Calculated properties

compound  system  functional  remark  result
vapor-phase conversion of Ru(CO)₃ into RuH(CH₃)(CO)₃ via CH₄ oxidative addition  -  r²SCAN-D4//ωB97X-D3(BJ)  the same calculation in ωB97M-V missed its lab check on transition metals' reaction enthalpies  heat of reaction ΔH at 298 K -60.3 kJ mol⁻¹
gas-phase reaction Mo(CH2CHCHCH2)3 → Mo(CH2CHCHCH2)2 + CH2CHCHCH2  -  r²SCAN-D4//PBE0-D3(BJ)  not checked against measurements; a ground state's spin is unsure  ΔH_rxn at 298 K 157.7 kJ mol⁻¹
gas-phase reaction HfCl4 + SiF(OH)(OSiH3)2 → Hf(OSiF(OSiH3)2)Cl3 + HCl  second reactant: a molecular model of a silanol beside a fluoride; surface modeled: silica  r²SCAN-D4//ωB97X-D3(BJ)  not checked against measurements  heat of reaction ΔH at 298 K -6.4 kJ mol⁻¹
the gas-phase reaction Ge(NEt2)4 + HF → GeF(NEt2)3 + HNEt2  -  r²SCAN-D4//PBE0-D3(BJ)  not checked against measurements  heat of reaction at 298 K (ΔH, negative if exothermic) -81.4 kJ mol⁻¹
the gas-phase reaction Al(CH3CH(CH2)CH3)2Br → AlH(CH3CH(CH2)CH3)Br + CH3C(CH2)CH3  -  rev-vdW-DF2//PBE0-D3(BJ)  the same calculation in ωB97M-V missed its lab check  ΔH_rxn at 298 K 99.0 kJ mol⁻¹
gas-phase protolysis Ru(C2H5)Cp(CO)2 + HCOOH → Ru(HCOO)Cp(CO)2 + C2H6  -  PBE0-D3(BJ)//ωB97X-D3(BJ)  the same calculation in ωB97M-V missed its lab check on transition metals' reaction enthalpies  heat of reaction ΔH at 298 K -44.4 kJ mol⁻¹
gas-phase reaction Ge(OEt)4 + H2S → Ge(OEt)3(SH) + EtOH  -  r²SCAN-D4//PBE0-D3(BJ)  not checked against measurements  heat of reaction at 298 K (ΔH, negative if exothermic) -3.6 kJ mol⁻¹
gas-phase reaction Ga(acac)3 + HF → GaF(acac)2 + Hacac  acac: acetylacetonato  ωB97M(2)//PBE0-D3(BJ)  not checked against measurements  heat of reaction at 298 K (ΔH, negative if exothermic) 22.5 kJ mol⁻¹
gas-phase protolysis Mo(CH2CHCH2)Cp(CO)2 + HCOOH → Mo(HCOO)Cp(CO)2 + CH3CHCH2  -  PW6B95-D3(BJ)//ωB97X-D3(BJ)  the same calculation in ωB97M-V missed its lab check on transition metals' reaction enthalpies  heat of reaction ΔH at 298 K -8.0 kJ mol⁻¹
the gas-phase reaction SiCl(CH3)3 + SiH(OSiH3)3 → Si(CH3)3(Si(OSiH3)3) + HCl  second reactant: a molecular model of a hydride; surface modeled: silica  r²SCAN-D4//ωB97X-D3(BJ)  not checked against measurements  heat of reaction ΔH at 298 K 124.4 kJ mol⁻¹
gas-phase reaction HN(CH3)2 → CH3NHCH2 + H  -  CCSD(T)//PBE0-D3(BJ)  not checked against measurements  ΔH_rxn at 298 K 386.3 kJ mol⁻¹
vapor-phase conversion of Ru(CO)₃ into Ru(SiH₃)₂(CO)₃ via Si₂H₆ oxidative addition  -  ωB97M-V//ωB97X-D3(BJ)  this method missed its lab check on transition metals' reaction enthalpies  heat of reaction ΔH at 298 K -211.9 kJ mol⁻¹; ΔG_r at 1 bar and 100 °C -150.4 kJ mol⁻¹; ΔG_r at 1 bar and 200 °C -133.3 kJ mol⁻¹; ΔG_r at 1 bar and 300 °C -116.2 kJ mol⁻¹; ΔG_r at 1 bar and 400 °C -99.3 kJ mol⁻¹
gas-phase reaction InBr3 + NH3 → InBr2(NH2) + HBr  -  r²SCAN-D4//PBE0-D3(BJ)  not checked against measurements  heat of reaction at 298 K (ΔH, negative if exothermic) 110.3 kJ mol⁻¹
gas-phase reaction EtCpH → cyclo[C(CH2)CH2CHCHCH] + CH3  EtCpH: 1-ethylcyclopentadiene  ωB97M(2)//PBE0-D3(BJ)  -  ΔH_rxn at 298 K 299.3 kJ mol⁻¹
gas-phase oxidative addition Mo(CH2CHCH2)Cp(CO) + HI → MoH(CH2CHCH2)CpI(CO)  -  r²SCAN-D4//ωB97X-D3(BJ)  the same calculation in ωB97M-V missed its lab check on transition metals' reaction enthalpies  heat of reaction ΔH at 298 K -133.8 kJ mol⁻¹
the gas-phase reaction cod → cyclo[CH2CH2CHCHCH2CHCHCH] + H  cod: 1,5-cyclooctadiene  r²SCAN+rVV10//PBE0-D3(BJ)  not checked against measurements  ΔH_rxn at 298 K 327.1 kJ mol⁻¹
the gas-phase reaction Cu(dmap)2 → Cu(CH3N(CH3)CH2CHO)(dmap) + CH3  dmap: 1-dimethylamino-2-propoxide  r²SCAN+rVV10//PBE0-D3(BJ)  not checked against measurements; a species has a lower, rearranged form  ΔH_rxn at 298 K 288.9 kJ mol⁻¹
gas-phase reaction HfCpCl3 + SiH(NH2)3 → HfHCl3 + Si(NH2)3(cyclo[CHCHCHCHCH])  second reactant: a molecular model of a hydride on nitride; surface modeled: silicon nitride  CCSD(T)//ωB97X-D3(BJ)  not checked against measurements  heat of reaction ΔH at 298 K 196.6 kJ mol⁻¹
the gas-phase reaction IrF5 + SiH4 → IrHF4 + SiH3F  -  ωB97M(2)//PBE0-D3(BJ)  not checked against measurements; spin-orbit coupling is treated only roughly; a ground state's spin is unsure  heat of reaction at 298 K (ΔH, negative if exothermic) -272.4 kJ mol⁻¹
gas-phase reaction Si(OMe)3(OiPr) → Si(OH)(OMe)3 + propene  -  r²SCAN-D4//PBE0-D3(BJ)  not checked against measurements  heat of reaction at 298 K (ΔH, negative if exothermic) 65.9 kJ mol⁻¹
vapor-phase conversion of IrCl₃ into IrHCl₄ via HCl oxidative addition  -  r²SCAN-D4//ωB97X-D3(BJ)  the same calculation in ωB97M-V missed its lab check on transition metals' reaction enthalpies; strong spin-orbit coupling is left out  heat of reaction ΔH at 298 K -70.0 kJ mol⁻¹
the gas-phase insertion InCl3 + SiF2 → In(SiClF2)Cl2  -  CCSD(T)//ωB97X-D3(BJ)  -  heat of reaction ΔH at 298 K -153.0 kJ mol⁻¹
gas-phase proton-transfer reaction MoO₂Cl₂ + CH₃OH → MoO₂(CH₃O)Cl + HCl  -  CCSD(T)//ωB97X-D3(BJ)  the same calculation in ωB97M-V missed its lab check on transition metals' reaction enthalpies  heat of reaction ΔH at 298 K 5.2 kJ mol⁻¹
ligand redistribution In(CH₃)₃(g) + Al(C₂H₅)₃(g) → In(C₂H₅)(CH₃)₂(g) + Al(C₂H₅)₂(CH₃)(g)  -  PW6B95-D3(BJ)//ωB97X-D3(BJ)  not checked against measurements  heat of reaction ΔH at 298 K -2.2 kJ mol⁻¹